Within r²SCAN, the YCu<sub>2</sub>P<sub>2</sub>(10-13) surface (P-3m1, No. 164) is found to have a surface energy γ of 0.9 J/m^2. perovskite calcium manganese oxide (Pnma, No. 62) was studied in r²SCAN, where its ρ<sub>calc</sub> equals 4.64 g/cm3, its signed distance to the hull of all other phases (positive above) equals 5 meV per atom and its cohesive energy equals 5.39 eV/atom. Within GGA-PBEsol, the ScTaRu<sub>2</sub>(2 2 1) surface (Fm-3m, No. 225) is found to have a surface energy γ of 2.8 J/m^2. The (10-11) surface of Nb4GaC2 (P63/mmc) was studied in r²SCAN, where its work function equals 3.9 eV. Within r2SCAN+rVV10, the YSc<sub>2</sub>Te(1 1 2) surface (Cmcm, No. 63) is found to have a surface energy γ of 1.1 J/m^2. Within Meep, on r2SCAN, NbCoAs (Pnma, No. 62) is found to have a WGP ER (λ = 365 nm) of 33.3 dB and a wire-grid polarizer transmittance at 365 nm of 65 %. Zr3AlN (Pm-3m) was studied in r²SCAN, where its modulus of rigidity equals 19 GPa and its Young's modulus (Y) equals 55 GPa. Within r2SCAN, with independent particles, Sr2GaIrO6 (C2/m) is found to have an extinction coefficient κ of the film at a wavelength of 193 nm of 0.94, a thin-film refractive index (n) at λ = 193 nm of 2.23 and an absorber thickness for OD = 3 at λ = 193 nm of 110 nm. the Ca<sub>3</sub>Al<sub>2</sub>P<sub>4</sub>(2 0 -1) surface (C2/c, No. 15) was studied in r2SCAN+rVV10, where its surface energy γ equals 0.9 J/m^2. ordered In<sub>0.75</sub>Ga<sub>0.25</sub>P (P-43m, No. 215) was studied in r2SCAN+rVV10, where its ρ<sub>calc</sub> equals 4.07 g/cm3, its signed distance to the hull of all other phases (positive above) equals 351 meV per atom and its cohesive energy equals 3.19 eV/atom. K2CuTaSe4 (Fddd) was studied in HSE, where its theoretical E<sub>gap</sub> equals 2.9 eV. Within Boltzmann equation in r2SCAN+U, kosmochlor (NaCrSi<sub>2</sub>O<sub>6</sub>) is found to have a wave-like tunneling fraction of the lattice thermal conductivity at room temperature from the Boltzmann transport equation with r2SCAN+U of 5.54 % and a r2SCAN+U BTE mode-averaged phonon linewidth normalized by frequency at room temperature of 1.25 %. Within phonons alone in r2SCAN, at 300 K, La<sub>2</sub>YO<sub>3</sub> (P-3m1, No. 164) is found to have an electron MFP at room temperature (r²SCAN, incl. SOC correction if any) of 2.8 nm and a phonon-limited electrical resistivity at room temperature (r2SCAN, including any spin-orbit correction) of 49.66 μΩ-cm. Within r²SCAN, VCr (Pm-3m, No. 221) is found to have a highest magnetic moment on any atom of 1.69 μB, a μ<sub>0M</sub> of 0.33 T and a magnitude of the spin polarisation P at the Fermi energy of 66 %. B20 RuGe (P213) was studied in HSE, where its electron Fermi-surface complexity factor calculated with the HSE06 hybrid functional equals 9.3, its effective mass m* of electrons along the axis of smallest mass from the HSE06 hybrid functional equals 2.13 mₑ, its HSE06 electron effective mass along the heaviest direction equals 2.13 mₑ, its minimum vertical separation between the two lowest conduction bands near the CBM (HSE06) equals 0.07 eV, its assured electron complexity factor (HSE06) equals 7.6 and its assured electron density-of-states effective mass (HSE06) equals 7.36 mₑ. ZnScGaO<sub>4</sub> (R3m, No. 160) was studied in r2SCAN+rVV10 (remark: without LO-TO splitting), where its top zone-centre optical mode equals 671 1/cm. GaGe<sub>2</sub>Sb (I-42d, No. 122) was studied in Boltzmann equation in r2SCAN+rVV10, where its fraction of the phonon thermal conductivity carried by interband tunneling at room temperature (r2SCAN BTE) equals 1.00 % and its mean relative phonon linewidth at room temperature (dispersion-corrected r2SCAN) equals 0.6 %. Ni<sub>2</sub>MnTe<sub>3</sub> (P2<sub>1</sub>/m, No. 11) was studied in r2SCAN+rVV10, where its volume per atom equals 22 Å³/atom. CrGeO<sub>4</sub> (I4<sub>1</sub>md, No. 109) was studied in r2SCAN+U, where its theoretical E<sub>gap</sub> equals 0.0 eV. ordered Mg<sub>0.2</sub>Hg<sub>0.8</sub>Te (I-4m2, No. 119) was studied in Boltzmann equation in the hybrid HSE06 (remark: k-mesh untested), where its ratio of maximum to minimum directional lattice thermal conductivity at room temperature from the Boltzmann transport equation with HSE06 equals 1.24, its phonon thermal conductivity κ<sub>ph</sub> at room temperature in the direction of poorest heat conduction, calculated with HSE06 equals 0.89 W/mK and its mean phonon thermal conductivity at room temperature from Boltzmann transport with the HSE06 hybrid functional equals 1.03 W/mK. Within isotropic Eliashberg theory in PBEsol, InZr<sub>3</sub>N<sub>2</sub> (P6<sub>3</sub>/mmc, No. 194) is found to have an isotropic Migdal–Eliashberg critical temperature of 6.2 K. Within r²SCAN, the Nb<sub>3</sub>Al<sub>2</sub>(2 2 1) surface (P4/mbm, No. 127) (remark: perhaps lowered by a distortion) is found to have a surface energy γ of 2.5 J/m^2. Within r²SCAN, Nb<sub>3</sub>AlC<sub>2</sub> (P6<sub>3</sub>/mmc, No. 194) is found to have a plasma energy ħω_p (r2SCAN) of 2.37 eV, a ρ(300 K) for 8 nm × 8 nm wire from r2SCAN of 81.3 μΩ-cm, a phonon-limited resistivity at 77 K from the Ziman formula (r2SCAN) of 5.16 μΩ-cm, a τ<sub>Drude</sub> (300 K, r2SCAN) of 15.0 fs, a temperature coefficient of the phonon-limited resistivity at room temperature of 0.455 % per K and a r2SCAN electrical resistivity anisotropy ratio (max/min) of 1.66. Within r²SCAN, Ti3NbN4 (Pm-3m) is found to have an enthalpy of formation of -1.7 eV/atom. The (010) surface of CaNiIn2 (Cmcm) (no spin) was studied in r2SCAN+rVV10, where its surface energy γ equals 0.9 J/m^2. Li<sub>6</sub>Hg<sub>3</sub>Tl (P2<sub>1</sub>/m, No. 11) was studied in G0W0 from r2SCAN, where its hot-electron lifetime at 2 eV (G0W0) equals 5.7 fs, its λ<sub>IMFP</sub> of electrons at an energy of 2 eV (G0W0) equals 4.8 nm, its λ<sub>IMFP</sub> of electrons at an energy of 5 eV (G0W0) equals 1.0 nm, its G0W0 hole lifetime at 2 eV equals 3.4 fs and its inelastic mean free path (IMFP) of 2 eV holes from G₀W₀ equals 1.6 nm. alpha-CsCl (Pm-3m) was studied in PBE0, where its net magnetic moment μ equals 0.0 Bohr magnetons per atom. Sc<sub>2</sub>TaCo<sub>3</sub> (Cmmm, No. 65) was studied in r2SCAN+rVV10, where its enthalpy of formation equals -0.3 eV/atom. Cu<sub>2</sub>ZnIn<sub>2</sub>S<sub>5</sub> (Cm, No. 8) was studied in r2SCAN+rVV10, where its ρ<sub>calc</sub> equals 4.69 g/cm3, its signed distance to the hull of all other phases (positive above) equals 12 meV per atom and its cohesive energy equals 3.75 eV/atom. Within r²SCAN, TbZrPt<sub>6</sub> (P4/mmm, No. 123) is found to have a ρ(300 K) of 11 μΩ-cm. MgTaN<sub>2</sub> (R-3m, No. 166) was studied in r²SCAN, where its net magnetic moment μ equals 0.0 Bohr magnetons per atom. the La<sub>3</sub>MgBi<sub>5</sub>(11-20) surface (P6<sub>3</sub>/mcm, No. 193) was studied in r2SCAN+rVV10, where its work function equals 3.8 eV.